{"compound": "Ru", "space_group": "P63/mmc", "system": "Cu-C pair (Cu on Ru's site and interstitial C), 96-site supercell, 3.31 Å apart, sharing 3 host neighbours, C beside 6 Ru", "method": "r2SCAN", "remark": "not checked against measurements", "E_bind (> 0 attractive, < 0 repulsive) [eV]": 0.164}